Calculated properties

* tetragonal P42/nmc HfO2, σ = 0: r2SCAN+rVV10 ECN of Hf 6.6, average first-shell bond length of Hf 2.139 Å, ECN of O 3.3, average first-shell bond length of O 2.139 Å